1. Ca3SiO5 (No. 129): an estimate of Ce³⁺'s light (r2SCAN+U ΔSCF and a learned potential's force constants) estimated Stokes shift of the Ce³⁺ emission 0.39 eV, est. emission FWHM per band (Ce³⁺ doublet, 300 K) 258 meV